Computed values

crystal  space group  functional  remark  top zone-centre optical mode [cm^-1]
Y2TaNbO8  P2  MACE-MPA-0 (machine-learned potential)  without LO-TO splitting  766
Pb2ZrHfO6  I4mm  SevenNet-l3i5 (machine-learned potential)  without LO-TO splitting  780